First-principles data

When AlIn5P3As3 (Cm) is calculated with GGA-PBE (remark: doubtful: the gap is so narrow that the bands may be inverted), the electron effective mass m* is 0.03 m_0.
We ran PBE+D3 on Sb2S3 (R-3m) (remark: doubtful: the gap is so narrow that the bands may be inverted) and found that its electron effective mass m* is 0.19 m_0.
When Mg6CdHgF16 (C2/m) is calculated with GGA-PBE (remark: doubtful: the cell isn't fully relaxed), the electron effective mass m* is 0.89 m_0.
When Ga3Al3Sb3BiAs2 (Cm) is calculated with GGA-PBE (remark: doubtful: the gap is so narrow that the bands may be inverted), the electron effective mass m* is 0.02 m_0.
We ran GGA-PBEsol on Sn2GeN4 (I-42d) and found that its electron effective mass m* is 0.10 m_0.
We ran GGA-PBEsol on Cs4Si2AsP3 (Cm) and found that its electron effective mass m* is 0.56 m_0.
We ran PBE+D3(BJ) on InGaSe2 (Pm) and found that its electron effective mass m* is 0.09 m_0.
We ran WC on LaY2Al3O9 (P-3m1) and found that its electron effective mass m* is 0.49 m_0.